DFT results

According to PBE+D3(BJ), W4S5Se3 (space group Cm) (Cm order with 35% unlike pairs) has a lattice parameter a of 25.41 angstrom, a lattice parameter b of 3.199 angstrom, a lattice parameter c of 5.539 angstrom, a calculated density of 8.557 g cm⁻³, a mean nearest-neighbour (NN) spacing of 2.439 angstrom and a lattice angle β of the conventional cell of 102.6 deg.
According to LDA, W3MoSe5Te3 (space group No. 156) (remark: doubtful) has a hole effective mass (harmonic mean over directions) of 1.104 m0.
At the RPBE level, Hf3NbN4 (space group R-3m) (-3% biaxial strain in the (0001) plane, other dimensions held) (remark: doubtful) shows a D(E) averaged from about 0.2 eV below to about 0.2 eV above EF of 0.341 states/eV per atom.
At the HSE06@PBE level, Ta3NbN4O4 (space group No. 8) (-3% biaxial strain in the (100) plane) shows a calculated band gap of 3.46 eV.